[DD-PBE0 on HSE06 geometries] m-ZrO2, Mg_Zr-Vac_O associate, charge +1, spin 1/2, on the O site with 3 Zr at a mean 2.09 Å, about C1 symmetry, nucleus: Zr with 7 O at 2.03 to 2.27 Å, 2.21 Å from the atom with the most spin (remark: this charge is never the stable one; the isotropic part is numerically unsure by about 3 MHz; the isotropic part lacks core polarization): ⁹¹Zr isotropic hyperfine coupling constant = 9.21 MHz